{"formula": "reaction Al(CH₃)₃Cl* + NiCl* → Al(CH₃)₂Cl* + Ni(CH₃)Cl* on the Al-terminated NiAl(100) surface", "xc": "harmonic transition-state theory on rev-vdW-DF2", "remark": "this method missed its lab check on barriers; a bond is so stretched that an adsorbate may be little more than its pieces; the saddle has no imaginary mode on a rigid slab; close to its periodic image, so may depend on the cell's size", "common logarithm of the rate constant of the forward reaction in s⁻¹ per site, at 200 °C and unit coverages": 6.3, "common logarithm of the rate constant of the forward reaction in s⁻¹ per site, at 300 °C and unit coverages": 7.4, "common logarithm of the rate constant of the forward reaction in s⁻¹ per site, at 400 °C and unit coverages": 8.3}